Compound & Space group & Method & Theoretical band gap [eV] \\
\hline
MgCN$_{2}$ (magnesium cyanamide) & #122 & optB86b-vdW & 4.14 \\